amorphous In-Ga mixed oxide with a molar In-to-Ga ratio of 1:1, O atom (bonded to 1 In and 1 Ga; to 1 In and 2 Ga without the defect; 2.92 Å from the defect) at an O vacancy holding two H (charge +2; as one H on metal and a hydroxyl; the missing O was bonded to 2 In and 1 Ga; nearest metals Ga at 1.8 Å, In at 2.3 Å, In at 2.9 Å, In at 3.7 Å and Ga at 3.7 Å)
functional: LAK on r2SCAN geometries
remark: such values missed their lab check; a learned potential made the glass
C_Q (e²qQ/h) of ¹⁷O: -4.91 MHz

antiparallel bilayer of CdCl$_{2}$ on ZrSe$_{2}$ with AbC CbA stacking, sites lettered from the bottom, anions in capitals, strained to a common lattice
functional: r2SCAN+rVV10
remark: not checked against measurements
E$_{tot}$ − E$_{tot}$(AbC AcB stacking): 66.28 meV per unit cell
vertical distance between the nearest atomic planes of adjacent layers: 3.705 angstrom
electrostatic potential of the top vacuum region relative to the bottom one: 74.4 mV

hydroxylated m-HfO$_{2}$($\bar{1}$11) surface with terminal OH, bridging OH and H$_{2}$O coverages of 2.3, 2.3 and 2.3 nm⁻², C atom (in C9H17N2Zr; bonded to 3 H and N; one of 4 alike) of the adsorbed product of the step O-H* + ZrCp(NMe2)3 → O-Zr(C5H5)(NMe2)2* + HNMe2, coverage 0.76 per nm²
functional: r2SCAN on r2SCAN+rVV10 geometries
remark: the product may have lower forms
Bader effective charge of carbon in the ground state: 0.40 e
Bader charge of C with the core hole (hole charge included): -0.75 e
ΔN$_{Bader}$ of the adsorbate (core-hole state minus ground state, overestimates charge transfer): 0.09
full span of initial-state C 1s XPS shifts within the set of like atoms (highest − lowest): 0.67 eV

O vacancy near an interface of the Al$_{2}$O$_{3}$/SiO$_{2}$/Si(001) stack, 2.6 Å into the amorphous SiO2 from interface 4, the lower (001) face of Si against SiO2, at a site bonded to 2 Si
functional: TASK
remark: one site in one model; shallow levels aren't counted
charge state stable for all Fermi levels in the Si band gap: 0.00 e